First-principles data

Task: estimate the rev-vdW-DF2 result for the dissociation of adsorbed MoF6 into adsorbed MoF5 and F on Si-precovered Mo(110) (10.7 Si atoms per nm²) (slab area 1.12 × 10⁻¹⁴ cm² per cell) (remark: this method missed its lab check on clean surfaces' barriers; the surface itself rearranges; only an estimate, as no saddle converged; further bonds break past the saddle).
Answer: barrier height from the adsorbed reactant to the transition state 0.11 eV and ETS relative to the gas-phase reactant -1.79 eV

Q: What does r2SCAN+rVV10 give for the reaction C4H10N* + H2O → BuNH2 + OH* at a full inhibitor layer of butylamine (bound by BuNH2 → C4H10N* + ½ H2; 6.1 per nm²) on pristine Cu(111) (1.48 nm² of surface per supercell) (remark: an unconfirmed saddle)?
A: The dTS(H–N) of the bond formed in the reaction is 1.69 angstrom, the O–H separation at the saddle point for the bond that breaks is 1.00 angstrom, the shorter of the two scissile nitrogen–copper bond distances at the transition state is 1.95 angstrom, the longer of the two scissile N–Cu bond lengths in the TS geometry is 2.42 angstrom and the lower limit on the imaginary-mode wavenumber at the TS is 53 1/cm.

Q: What does rev-vdW-DF2 give for gaseous ZnC8H24N4Si, the monomer of Zn2(C6H19N4Si)2(Et)2 (C6H19N4Si has SMILES CN(C)[Si]([NH-])(N(C)C)N(C)C) (from the crystal with space group P21/c, 2 formula units per primitive cell)?
A: The total dipole moment is 0.45 D.

Q: What does ωB97M-V/C-PCM//B3LYP-D4 give for the aqueous cleavage of the In-O bond of In(OH)2(H2O)-OSn(OH)3 (a cluster model of an oxide of In, Ga, Zn or Sn, such as IGZO or ITO) by acid hydrolysis with H3O⁺ (1 M etchant, +3 explicit H2O, hydrolytic cleavage) (remark: this method missed its lab check; the metal has fewer neighbors than in many solids, so may react far more easily than its film; the metal may hold too few waters; ωB97M-V's barriers on metals are below measured ones; forms with a further bridge, which can be much lower, were left out)?
A: The Gibbs free energy barrier at 25 °C (largest rise from the reactants or any preceding minimum) is 68.5 kJ/mol and the log10 of the per-bond transition state theory rate in s⁻¹ at 25 °C in 1 M etchant is 0.8.

Q: What does PBEsol on rescaled r2SCAN geometries give for a free-standing 0.67 nm thick (110) film of Rh (space group #225) (thickness: 5 atomic layers, adsorbate: Cl (ordered, top side only), coverage: 9.8 atoms/nm²) (remark: not checked against measurements; the adsorbed atoms are so close that they probably repel and overlap)?
A: The energy of adsorption per chlorine atom from 1/2 Cl2, negative when bound, neglecting zero-point vibrations is -1.50 eV.

Q: What does ωB97M-V/SMD//B3LYP-D4 give for the aqueous cleavage of the Ga-O bond of Ga(OH)2(H2O)-OIn(OH)2(H2O) (a cluster model of an oxide of In, Ga, Zn or Sn, such as IGZO or ITO) by H3PO4 (3 further explicit waters, etchant at 1 mol/L, a path on which the metal first binds the new group) (remark: this method missed its lab check; the change with temperature is unreliable; the metal has fewer neighbors than in many solids, so may react far more easily than its film; the metal may hold too few waters; ωB97M-V's barriers on metals are below measured ones; forms with a further bridge, which can be much lower, were left out)?
A: The Gibbs free energy barrier at 80 °C (largest rise from the reactants or any preceding minimum) is 48.6 kJ/mol, the log10 of the per-bond transition state theory rate in s⁻¹ at 80 °C in 1 M etchant is 5.7, the Gibbs free energy barrier at 160 °C (largest rise from the reactants or any preceding minimum) is 49.7 kJ/mol and the log10 of the per-bond transition state theory rate in s⁻¹ at 160 °C in 1 M etchant is 7.0.

Task: estimate the DFT-PBEsol result for substitutional Mg at the Ru site of the Σ5 (310)[001] symmetric tilt grain boundary in CsCl-type RuAl (1 solute atom per 0.84 nm²) (remark: not checked against measurements).
Answer: Rice-Wang change in work of separation per solute atom, solute at its most stable site on either fracture surface (negative if embrittling) -1.36 eV

Q: What does rev-vdW-DF2//r2SCAN+rVV10 give for the reaction H* + H* → H2(g) (recombinative desorption) at two bonded surface atoms (Ge-H and Sn-H) on H-covered Ge(110) (1.36 nm² cell) (remark: not checked against measurements; the surface rearranged as it relaxed)?
A: The net reaction energy to the desorbed, separated products is 0.52 eV, the surface reaction energy excluding product desorption is 0.47 eV and the desorption energy of the volatile product is 0.05 eV.